{"formula": "substitutional P at the Ta site 1.3 Å below the Al-terminated Al3Ta(110) surface", "case": "P moves off-site on relaxation", "xc": "BEEF-vdW on rescaled rev-vdW-DF2 geometries", "remark": "the same calculation in rev-vdW-DF2 missed its lab check on pure metals", "ΔE_sub (P from PH3(g) − 3/2 H2(g), Ta to Ta(s)) [eV]": 1.74, "impurity segregation energy, E(this site) − E(same site type 4.0 Å deep) [eV]": -0.24}
{"formula": "amorphous Al2O3 with 7.2 OH per nm²", "case": "surface Al atom (bonded to 4 O, and to F of the adsorbate; 1.5 Å below the adsorbate-free surface's top heavy atom) beside reacted SF4 (split into F2OS (with O from the slab, with no bond to the surface), HF (with H from the slab, with no bond to the surface) and F (on Al)), coverage 0.90 per nm²", "xc": "r2SCAN ΔSCF on r2SCAN+rVV10 geometries", "remark": "its lab check passed, but had no case like this; one small patch, and a learned potential made the glass; the surface is metastable, as it has a lower form; other products may be lower", "Al 2p3/2 chemical shift referenced to the substrate's own Al 2p3/2 line [eV]": 0.63, "initial-state contribution to the substrate-referenced aluminum 2p3/2 binding-energy shift [eV]": 0.18, "final-state contribution to the Al 2p3/2 core-level shift relative to the substrate peak [eV]": 0.45}
{"formula": "Dy2O3", "sg": "Ia-3", "case": "interstitial Si", "xc": "r2SCAN with HSE06 band edges", "remark": "a lower state may be missing; an unsure finite-size correction; the host's gap may be too narrow; 4f levels left out", "(+4/+2) level relative to the valence band maximum [eV]": 3.37, "(+4/+2) level's depth below the conduction band minimum [eV]": 2.08}
{"formula": "amorphous In-Zn mixed oxide with a molar In-to-Zn ratio of 5:1", "case": "In atom (neighbours O at 2.15, 2.16, 2.17 and 2.23 Å; nearest metal Zn at 2.95 Å; 1.94 Å from the defect) with the most spin in its sphere at an O vacancy (charge +1; the missing O was bonded to 4 In; nearest metals In at 1.9 Å, In at 2.1 Å, In at 2.4 Å, In at 2.9 Å and In at 3.7 Å)", "xc": "r²SCAN", "remark": "not checked against measurements; a learned potential made the glass; it may ionize in a larger cell; this method's Ga and In couplings were 30 to 70% too small in two measured radicals; the isotropic part lacks core polarization; this form is never the stable one in HSE06", "a_iso(¹¹⁵In) [MHz]": 2981, "¹¹⁵In HFCC (smallest-magnitude principal component) [MHz]": 2918, "intermediate-magnitude principal value of the ¹¹⁵In hyperfine tensor [MHz]": 2921, "principal hyperfine parameter A_ii of ¹¹⁵In (largest in magnitude) [MHz]": 3104}
{"formula": "alpha-quartz SiO2", "sg": "P3221", "case": "B on Si's site next to B on Si's site, charge -1, spin 1/2, about C1 symmetry, nucleus: O with 1 B at 1.43 Å and 1 Si at 1.59 Å, 2.39 Å from the atom with the most spin", "xc": "r2SCAN on HSE06 geometries", "remark": "in a test radical the isotropic part was over 25% off the all-electron value", "isotropic hyperfine parameter a for ¹⁷O [MHz]": -7.99, "A_dip(¹⁷O) (A∥ = A_iso + 2A_dip) [MHz]": -13.0}
{"formula": "substrate-free 1L 2H-WSe2 with one Ni adatom", "xc": "r2SCAN+rVV10", "remark": "not checked against measurements", "binding energy of the free neutral atom to the sheet (positive if bound) [eV]": 2.60}
{"formula": "monoclinic HfO2", "sg": "P21/c", "case": "V on Hf's site, charge +1, no free-carrier scattering, 1e20 defects/cm³, averaged over directions", "xc": "HSE06 (partly with r2SCAN force constants) + T-matrix and Boltzmann transport", "remark": "the same calculation in r2SCAN missed its lab check on dopants that give free carriers; the host's anharmonic force constants fit less well than usual", "κ_L (300 K, defect mass perturbation only) [W m-1 K-1]": 12.4}
{"formula": "GaN", "case": "Ga-on-N antisite (Ga_N), charge +3, spin 1/2, about Cs symmetry, nucleus: Ga with 3 N at 1.89 Å, 3.38 Å from the atom with the most spin", "xc": "DD-PBE0 on HSE06 geometries", "remark": "this charge is never the stable one; the isotropic part lacks core polarization", "Fermi contact term for ⁶⁹Ga [MHz]": 32.4, "⁶⁹Ga anisotropic hyperfine parameter b (A∥ = a + 2b) [MHz]": 6.57}
{"formula": "oxygen vacancy with 2 incorporated fluorine atoms near the interface of amorphous HfO2 on amorphous InGa3Zn2O8", "case": "depth in a-HfO2 = 5.8 Å, relative to interface 1", "xc": "HSE", "remark": "one site in one model; a lower structure may be missing; not checked against measurements", "total energy gain from adding 2 free F atoms, with the Fermi level at the top of the valence band of amorphous InGa3Zn2O8 [eV]": 3.21, "binding energy of 2 F relative to free atoms (positive = bound), with the Fermi level at midgap of amorphous InGa3Zn2O8 [eV]": 6.07, "binding energy against dissociation into 2 free F atoms (positive = bound), at E_F = E_C of amorphous InGa3Zn2O8 [eV]": 8.93}
{"formula": "the gas-phase dissociation TaFCl2⁻ → TaCl2⁻ + F", "xc": "ωB97M-V//ωB97X-D3(BJ)", "remark": "not checked against measurements; a ground state's spin is unsure", "E_diss at 0 K [eV]": 5.99}
{"formula": "*Ru(PF3) → *Ru + *PF3 on Ru(0001)", "xc": "optB88-vdW//rev-vdW-DF2", "remark": "this method puts whole depositions too far uphill; a bond is so stretched that an adsorbate may be little more than its pieces; a ligand is bound by another atom than usual", "ΔE_r (each adsorbed species calculated separately) [eV]": -0.04}
{"formula": "monoclinic ZrO2", "sg": "P2_1/c", "case": "Si-for-Zr substitution neighboring a H interstitial defect (Si_Zr–H_i), charge -1, C1 symmetry, local vibrational mode: the highest of 6, mainly a stretch of Si-H", "xc": "RPBE at r2SCAN's lattice", "harmonic frequency [cm-1]": 2654}
{"formula": "gas-phase dissociation B(allyl)Me2⁺ → B(allyl)Me + CH3⁺", "xc": "ωB97M-V//ωB97X-D3(BJ)", "remark": "not checked against measurements", "E_diss at 0 K [eV]": 4.79}
{"formula": "gaseous AlEt3", "case": "name: triethylaluminium", "xc": "binary-encounter-Bethe (BEB) theory on Hartree-Fock orbitals with an ωB97M-V threshold", "remark": "not checked against measurements", "total electron ionization (EI) cross-section maximum [Å²]": 20.5, "peak position of the electron-impact ionization cross section [eV]": 70}
{"formula": "ordered Hf0.5Zr0.5O2", "sg": "Pc", "case": "Al-for-Hf substitution neighboring an O vacancy (Al_Hf–V_O), polar orthorhombic phase, Hf and Zr in alternate (001) planes, charge +2, spin 1/2, on the O site with 2 Hf and 2 Zr at a mean 2.19 Å, about C1 symmetry, nucleus: Zr with 6 O at 2.01 to 2.23 Å, 3.22 Å from the atom with the most spin", "xc": "HSE", "remark": "the isotropic part lacks core polarization", "b(⁹¹Zr) (axial hf coupling, A∥ = a + 2b) [MHz]": 0.21}
{"formula": "complexation equilibrium [Ni(H2O)6]²⁺ + H2P2O7²⁻ ⇌ [Ni(H2P2O7)(H2O)5] + H2O in water", "case": "ligand, in any protonation state: pyrophosphate", "xc": "PBE0-D3(BJ)/SMD//B3LYP-D4 with 12 explicit outer waters", "remark": "the same calculation in ωB97M-V/SMD missed its lab check; the method's mean absolute error on like measurements is 2.2 log units", "log K for binding at 25 °C": 6.5}
{"formula": "anatase TiO2 with 1 O replaced by S in a supercell of 8 formula units", "case": "stress-free, space group P1, the ideal anatase cell's axes a ≤ b", "xc": "PBEsol on r2SCAN+rVV10 geometries", "remark": "not checked against measurements; functionals give different space groups", "mean Born dynamical charge of sulfur in the a direction [e]": -0.47, "average Born effective charge of S along the b axis [e]": -3.43, "mean cc component of the Born effective charge tensor of S [e]": -1.60}
{"formula": "pseudomorphic Ge on Si(001)", "case": "Ge atom (bonded to 4 Ge at 2.42 Å; 8.0 Å into the Ge from the interface) in a stack", "xc": "HSE06 ΔSCF", "remark": "atoms' shifts narrowly missed their lab check; one small model of the interface", "core-level shift (CLS) of Ge 2p from its mean binding energy at interior sites of the germanium layer [eV]": 0.00}
{"formula": "wurtzite ZnO with Be on 25% of the cation sites", "case": "(0001) film at -3% biaxial strain, one quasi-random Zn36Be12O48 cell", "xc": "r2SCAN+rVV10", "calculated density [g/cm^3]": 5.601, "effective polar optical phonon frequency in the plane normal to c [cm-1]": 487, "effective frequency of polar phonons polarised along c [cm-1]": 434}
{"formula": "SiHCl3 adsorbed on Si-terminated t-MoSi2(112)", "xc": "rev-vdW-DF2", "remark": "this method missed its lab check on binding energies", "adsorption free energy in the harmonic approximation at 200 °C and 10 Pa [eV]": 0.79, "adsorption free energy in the harmonic approximation at 300 °C and 10 Pa [eV]": 1.03, "adsorption free energy in the harmonic approximation at 400 °C and 10 Pa [eV]": 1.26}
{"formula": "As2Se3", "sg": "C2/m", "case": "interstitial F", "xc": "HSE", "F–As nearest-neighbour bond length for charge +1 [Å]": 1.77, "F–As nearest-neighbour bond length for charge -1 [Å]": 1.80}
{"formula": "amorphous In-Ga-Zn oxide (In:Ga:Zn = 2:1:2)", "case": "O atom (bonded to 1 In and 2 Ga; 3.10 Å from the defect) at interstitial H (charge -1; as H on metal; nearest metals Ga at 1.7 Å, In at 1.9 Å, In at 3.0 Å, Ga at 3.0 Å and In at 3.2 Å)", "xc": "HSE06 on r2SCAN geometries", "remark": "such values missed their lab check; a learned potential made the glass; usually not the lowest form at this charge", "¹⁷O quadrupole coupling constant (C_Q) [MHz]": 4.93}
{"formula": "rhombohedral perovskite LaAlO3", "case": "Cu interstitial defect (Cu_i), minimum-energy geometry along the jump path", "xc": "HSE", "remark": "rough, as the host's stress is far from linear; the supercell may bias an open shell's anisotropy; depends on the cell's size; not checked against measurements", "minimum principal component of the elastic dipole tensor, charge state +2, Fermi level at the valence band maximum (positive for expansion) [eV]": 11.4, "second-largest principal value of the elastic dipole tensor P_ij at q = +2 with the Fermi level at the valence band edge (positive sign for expansion) [eV]": 15.3, "largest principal value of the elastic dipole tensor in charge state +2 with the Fermi level at the VBM (positive for lattice expansion) [eV]": 33.4}
{"formula": "HF on the clean diamond(100)-(2×1) surface with symmetric dimers", "case": "molecular adsorption, coverage 0.99 nm⁻²", "xc": "ωB97M-V//r2SCAN+rVV10", "remark": "the same calculation in r2SCAN+rVV10 missed its lab check", "E_slab+ads − E_slab − E_ads,free [eV]": -0.18}
{"formula": "(2×1)-reconstructed Si(100) surface with one Si–OH and one Si–H per dimer, all Si–OH on the same side of the row", "case": "Hf atom (in C6H16HfN2; bonded to 2 N, and to 2 O of the surface) of the adsorbed product of the step O-H* + O-Hf(NEtMe)3* → (O)2Hf(NEtMe)2* + HNEtMe (earlier: Hf(NEtMe)4 binds at O-H and loses NEtMe as HNEtMe), 0.85 nm⁻² coverage", "xc": "r2SCAN on r2SCAN+rVV10 geometries", "remark": "the product may have lower forms; less sure, as electrons probably drifted into a level that the hole pulls down", "q_Bader(Hf) with the core hole (hole charge included) [e]": 2.46, "ΔN_Bader of the adsorbate (core-hole state minus ground state, overestimates charge transfer)": 0.38}
{"formula": "outward migration of carbon at the Al/Sc-terminated (111) surface of Al3Sc", "case": "C areal density 1.1 nm⁻², from the energetically preferred site 2.15–4.3 Å below the surface to that in the top 2.15 Å", "xc": "RPBE on rescaled rev-vdW-DF2 geometries", "remark": "not checked against measurements; run without spin, though it may be magnetic", "overall electronic energy barrier (w/o ZPVE) [eV]": 1.65}
{"formula": "Ti substituting for Si at the (131) twin boundary in C54 TiSi2", "case": "one antisite atom per 0.73 nm², with a the shortest axis and c the longest", "xc": "RPBE", "remark": "not checked against measurements", "Rice-Wang change in reversible work of separation per antisite atom (negative if embrittling), with no redistribution of the antisite atom after cleavage [eV]": 0.06}
{"formula": "cubic AlP", "case": "W interstitial defect (W_i)", "xc": "HSE", "remark": "a lower state may be missing; this method missed its lab check on levels", "0–0 transition energy for hole capture starting from charge state 0 [eV]": 1.35, "Franck-Condon shift d_FC for capture of a hole by a center of charge 0 [eV]": 0.19, "mean phonon energy E_ph for capture of a hole by the 0 charge state [meV]": 45, "lower bound on the Huang–Rhys factor S for hole capture in charge state 0": 4.2, "classical energy barrier for hole capture by multiphonon emission at charge 0 [eV]": 1.79, "luminescence band maximum for radiative capture of a hole by the defect with charge 0 [eV]": 1.16}
{"formula": "AbA BaB-stacked van der Waals heterostructure of monolayer MoSSe (Se-Mo-S, Se side down) on monolayer WSe2", "case": "registry given bottom first, anions in caps, strained to a shared lattice constant a", "xc": "optB86b-vdW", "remark": "not checked against measurements; sensitive to the choice of valence shells", "vdW gap d_vdW (atomic plane to atomic plane) [Å]": 3.192}
{"formula": "CaGa4", "sg": "I4/mmm", "case": "crystal structure from r2SCAN", "xc": "LAK + Boltzmann transport with a constant relaxation time", "remark": "the same calculation in r2SCAN missed its lab check on Hall coefficients for a constant mean free path; so anisotropic that a polycrystal's value can lie far from the mean", "ordinary R_H at 295 K (H ∥ a, low-field limit, negative if electron-like) [×10⁻¹⁰ m³/C]": 2.48, "initial slope dρ_H/dB of the ordinary Hall resistivity at 295 K for B ∥ c (negative if electron-like) [×10⁻¹⁰ m³/C]": 4.26, "direction-averaged ordinary low-field Hall coefficient R_H at 295 K (negative for electrons) [×10⁻¹⁰ m³/C]": 3.08}
{"formula": "homogeneous gas-phase silylation step AlCl3 + SiH4 → Al(SiH3)Cl2 + HCl", "xc": "CCSD(T)//ωB97X-D3(BJ)", "remark": "not checked against measurements", "ΔH of reaction at 298 K [kJ mol⁻¹]": 141.8}
{"formula": "scandium-doped wurtzite AlN, 25% of cation sites, column-ordered along the c direction", "case": "no applied stress or strain, modeled with an Al36Sc12N48 cell", "xc": "r2SCAN+rVV10", "effective coordination of Al atoms": 4.0, "mean bond length of aluminum atoms [Å]": 1.900, "effective coordination of Sc atoms": 4.0, "mean bond length of scandium atoms [Å]": 2.074, "effective coordination of N atoms": 3.8, "mean bond length of nitrogen atoms [Å]": 1.929}